First-principles data

cubic LiPd$_2$Sn (space group #225); r2SCAN, with independent particles; imaginary refractive index k of the film at 193 nm: 1.28; refractive index n of the film at 193 nm: 1.48
DyFe4Si2 (space group Pnnm, #58); r²SCAN; spectral width of the hyperbolic region: 0.00 eV; CIELAB chroma C*$_{ab}$: 3; lightness index L*: 76.4; CIELAB a*: 2; color coordinate b*: 2; smallest principal plasma frequency ħω_p: 2.71 eV
(111) tetragonal Cu$_8$As surface (space group #139); r²SCAN; γ$_{surf}$: 1.30 J/m2
monoclinic Sc$_2$AsSe (space group #12), spin-orbit: if heavy; r²SCAN; phonon-limited resistivity at 300 K along the most conductive direction (r2SCAN, with any spin-orbit correction): 18.07 μΩ·cm; r2SCAN electrical resistivity anisotropy ratio (max/min, including any SOC correction): 1.32; phonon contribution to the resistivity at 77 K from Ziman's formula with the r2SCAN functional and any spin-orbit coupling (SOC) correction: 2.33 μΩ·cm; phonon-limited TCR at 300 K (r2SCAN, including any SOC correction): 0.377 % per K; Drude relaxation time at 300 K (r2SCAN, with any spin-orbit correction): 12.9 fs; ω$_p$ (r2SCAN + SOC correction, if any): 4.39 eV
tetragonal ordered PtSe$_{0.25}$S$_{0.75}$ (space group #115); HSE06; calculated energy gap: 1.56 eV
tetragonal ordered Ga$_{0.5}$Al$_{0.5}$P (space group #115); r2SCAN+rVV10; shear modulus: 54 GPa; modulus of elasticity: 135 GPa
(110) petzite Ag3AuTe2 surface; r2SCAN+rVV10; IP: 4.69 eV
(331) Heusler LiNi$_2$Ge surface (space group #225), spin-unpolarized; r²SCAN; electron work function: 3.78 eV
rhombohedral Ta$_5$Ga$_2$C$_3$ (space group #166); r²SCAN; v$_F$ (rms): 5.13 10⁵ m/s; ω$_p$ (E ∥ a): 3.82 eV; b-axis plasma frequency: 3.82 eV; Drude plasma frequency for E ∥ c: 1.57 eV
(001) tetragonal La$_4$Bi$_3$Te surface (space group #139); r2SCAN+rVV10; γ$_{surf}$: 0.64 J/m2
PbIn2Te4 (space group Cccm), (011) surface; r2SCAN+rVV10; γ$_{surf}$: 0.25 J/m2
trigonal Pb$_3$Mg$_3$(TeO$_6$)(PO$_4$)$_2$ (space group #150); r2SCANh, of the electrons alone, at long wavelengths; linear birefringence: 0.043; optical refractive index: 1.819
Hg2ReO5 (space group P-1); G₀W₀@r2SCAN (with r2SCAN's spin-orbit coupling added); calculated E$_g$^dir (G0W0+SOC): 3.13 eV; calculated offset of the smallest direct gap above the band gap in G0W0 with SOC: 0.21 eV
rhombohedral Sr$_4$MgIn$_3$ (space group #166); r²SCAN; spin polarization of the current (negative for minority spin): 0.00 %; minimum plasma energy ħω_p over all directions: 3.91 eV; maximum directional plasma frequency ω$_p$,max: 3.96 eV; bulk resistivity times mean free path, ρ$_{0λ}$: 22.2 10⁻¹⁶ Ω m²; (ρλ)_min (best transport axis): 21.2 10⁻¹⁶ Ω m²; resistivity scaling figure of merit ρ$_0$ × λ (worst axis): 22.7 10⁻¹⁶ Ω m²
orthorhombic LiY$_2$Al$_2$O$_5$S$_2$ (space group #71); r²SCAN (remark: the magnetic order is undecided); magnetization M: 0.06 μB per atom
(310) cubic Mo$_7$Tc surface (space group #229); r²SCAN; γ$_{surf}$: 3.33 J/m2